Computed values

| Compound | Symmetry | System | Method | Result |
|---|---|---|---|---|
| Ge₃As₂Se₆ | R3̄m | (0001) surface plane | r²SCAN+D4 | surface energy 0.13 J/m² |
| Sc2TiCoC3 | P4/mmm | - | PBEsol | volume 11.6 Å³ per atom |
| SrPb₂SnTeSe₃ | Pmmm | - | r²SCAN+rVV10 | net moment 0.00 μB per atom |
| intermetallic YFeIr | P4₁22 | - | r2SCAN | density 10.76 g/cm³; cohesive energy 5.87 eV/atom; states at Fermi level 0.691 per eV per atom |